First-principles data

Task: estimate the PBEsol result for a Ge_P center in Ca4PBr5 (space group C2/m) (1 out of 4).
Answer: substitution energy E_sub 2.64 eV

Q: What does PET-OMAD-S (machine-learned potential) give for the (110) surface of ordered Ta0.25Nb0.75Ru (space group P4/mmm) (film thickness 10.7 Å)?
A: The specific surface energy is 2.32 J/m^2.

Q: What does MACE-MPA-0 (machine-learned potential) give for the palladium platinum germanide PdPt3Ge2 (space group Pmc21) (remark: doubtful: it relaxed to a cell whose proportions differ from the given one's by over 8%)?
A: The bulk modulus K is 164 GPa.

Task: estimate the MACE-MPA-0 (machine-learned potential) result for the lanthanum yttrium scandium oxide La2YScO6 (space group R3).
Answer: bulk modulus K 119 GPa

Q: What does r²SCAN give for SnMg4Te4Se (space group Cm)?
A: The theoretical bandgap is 1.65 eV.

Q: What does HSEsol give for the (11-20) surface of In2Ga3AsSb4 (space group R3m) (4.4 Å film)?
A: The theoretical smallest direct gap is 1.920 eV.

Q: What does LDA give for the (010) surface of Al2In3NP4 (space group Cm) (film thickness 5.9 Å)?
A: The CBM depth below vacuum is 4.76 eV.

Task: estimate the r²SCAN result for Mg8N4H3F (space group R-3m).
Answer: volume per atom 11.0 Å³ per atom